Simulation summary

Compound  Space group  Method  m_e* [m0]
triclinic C15H10BF2N3O2  #2  r2SCAN+rVV10  4.30
triclinic CmPSe4  #2  r2SCAN+rVV10  0.84
monoclinic NaFe2Mo2O8(OH)·H2O  #8  r2SCAN+U  5.40
monoclinic PbFeF5  #15  r2SCAN+U  35.00
monoclinic Cs4Np3Si4O17  #12  r2SCAN meta-GGA  6.20
rhombohedral NaSm2US6  #146  r2SCAN+rVV10  14.00
triclinic KMo2SbO8  #2  r2SCAN meta-GGA  6.20
orthorhombic CaGa2Se2S2  #66  r2SCAN meta-GGA  0.45